Simulation summary

* BiSbO2S [Cmc2_1, no. 36]: r2SCAN density 7.52 g/cm³, energy above competing phases 48 meV/atom, cohesive energy 3.72 eV/atom
* Co4Be3Al [Im-3m, no. 229]: r2SCAN density 6.46 g/cm³, energy above competing phases 65 meV/atom, cohesive energy 4.44 eV/atom, states at Fermi level 0.75 per eV per atom